When CH2C(O)CHC(C)O_ads on molybdenum (321) is calculated with rev-vdW-DF2, the d_min(C–Mo), adsorbate C to surface Mo is 2.08 Å, the d_min(O–Mo), adsorbate O to surface Mo is 1.99 Å, the maximum C-C bond length within the adsorbate is 1.46 Å and the maximum C-O bond length within the adsorbate is 1.39 Å.

We ran r2SCAN+rVV10 on MeCHO adsorbed on bare β-Mo2N(001) (molecularly adsorbed at 0.69 per nm²) (remark: the surface is metastable, as it has a lower form) and found that its d_min(C_ads-Mo_surf) is 2.22 Å, its d_min(O_ads-Mo_surf) is 2.17 Å, its d_min(H_ads-Mo_surf) is 2.06 Å, its largest Δr(C–O) upon adsorption is 0.185 Å, its largest Δr(C–H) upon adsorption is 0.050 Å and its largest C-C bond length change upon adsorption is 0.019 Å.

When C2H4 adsorbed on Si-terminated Mo3Si(110) is calculated with rev-vdW-DF2, the d_min(C–Mo), adsorbate C to surface Mo is 2.21 Å, the d_min(C–Si), adsorbate C to surface Si is 2.10 Å, the maximum C-H bond length within the adsorbate is 1.10 Å and the intra-adsorbate C–C bond length is 1.47 Å.